First-principles data

A Sb-on-Se substitution (site 7 of 8) in HfZrSn2Se8 (#156) (on 1 of 32 sublattice sites) was studied in r2SCAN (remark: doubtful: the moment doesn't fit the electron count, so bands are partly filled on this k-mesh), where its total spin magnetic moment of the cell equals 0.750 μ_B and its highest spin moment of any atom equals 0.237 μ_B. A neutral Ga-on-As antisite (site 1 of 6) in In6GaPAs6 (#160) (periodic cell with 42 atoms) was studied in r2SCAN+D3(BJ) (remark: doubtful: the moment doesn't fit the electron count, so bands are partly filled on this k-mesh), where its total spin magnetic moment of the cell equals 0.667 μ_B and its highest spin moment of any atom equals 0.122 μ_B. A neutral missing O atom (next to 1 Mn and 2 Pd) in MnPdO4 (#12) (periodic cell with 36 atoms) was studied in LDA+U (remark: not the ground state), where its total spin magnetic moment of the cell equals 18 μ_B and its highest spin moment of any atom equals 3.249 μ_B. Ga substituting for Al in τ-MnAl (P4/mmm) (1 in 16) was studied in r2SCAN (remark: doubtful: the k-mesh, or the interpolation on it, may be too coarse), where its total spin magnetic moment of the cell equals 42 μ_B.